DFT results

| Crystal | Space group | System | Functional | Remark | Result |
|---|---|---|---|---|---|
| Zr₂NbSnS₆Te₂ | Cm | - | rev-vdW-DF2 | - | density of states within about 0.4 eV of the Fermi energy 0.299 states/eV per atom; ΔH_mix relative to ZrSnS₃Te (P3m1) and ZrNbS₃Te (P3m1) -2.759 meV/atom |
| BaPtGa₂ (112̄0) | R3̄m | 8.6 Å thick | HISS+SOC | doubtful: it includes the strain energy of another functional's geometry | γ_surf 0.89 J/m^2 |